Computed values

crystal; system; theory; remark; result
WSi2 thermal ALD with alternating W(CO)6 and SiH4 pulses, W(CO)6 first, on Si-terminated tetragonal WSi2(112); doses: 10 Pa for 2 s then 100 Pa for 10 s, with 5 s purges; a mean-field microkinetic model on RPBE//rev-vdW-DF2 (worse than guessing on published processes); "this model missed its lab check; growth from the precursor alone may be false; the model has no sink for the precursor's carbon, so any that stays limits growth; saturation is unsure, as dense layers rebuild the surface; no growth of WSi2; that may be false, as this functional puts deposition too far uphill"; "net GPC (Si, 400 °C) 0.00 atoms/nm²; net GPC (W, 400 °C) 0.00 atoms/nm²"
thermal ALD of TaSi2 on Si-terminated TaSi2(10-12) from Ta(CH3O)5, then SiH2I2; doses: 10 Pa for 2 s then 100 Pa for 10 s, with 5 s purges; a mean-field microkinetic model on r²SCAN+rVV10//rev-vdW-DF2 (worse than guessing on published processes); "this model missed its lab check; growth from the precursor alone may be false; the model has no sink for the precursor's carbon, so any that stays limits growth; saturation is unsure, as dense layers rebuild the surface; no growth of TaSi2, with solid SiO2 favoured; that may be false, as this functional puts deposition too far uphill"; "net GPC (Si, 300 °C) 0.00 atoms/nm²; net GPC (Ta, 300 °C) 0.00 atoms/nm²"
thermal ALD of TiSi on Si-terminated TiSi(210) (axes b < c < a) from TiBr4, then SiCl4, then H2; doses: 10 Pa for 2 s then 100 Pa for 10 s then 100 Pa for 10 s, with 5 s purges; a mean-field microkinetic model on rev-vdW-DF2 (worse than guessing on published processes); "this model missed its lab check; no growth of TiSi; that may be false, as this functional puts deposition too far uphill; not yet steady"; "net GPC (Si, 200 °C) 0.00 atoms/nm²; net GPC (Ti, 200 °C) 0.00 atoms/nm²; net GPC (Si, 300 °C) 0.0085 atoms/nm²; net GPC (Ti, 300 °C) 0.00 atoms/nm²"
thermal ALD of TiSi2 on Si-terminated C49-TiSi2(021) (axes a < c < b) from TiI4, then SiH4, then H2; doses: 10 Pa for 2 s then 100 Pa for 10 s then 100 Pa for 10 s, with 5 s purges; a mean-field microkinetic model on optB88-vdW//rev-vdW-DF2 (worse than guessing on published processes); "this model missed its lab check; some by-products' volatility is assumed; self-limited growth"; "net GPC (Si, 300 °C) 1.4 atoms/nm²; net GPC (Ti, 300 °C) 0.69 atoms/nm²; net GPC (Si, 400 °C) 3.8 atoms/nm²; net GPC (Ti, 400 °C) 1.9 atoms/nm²"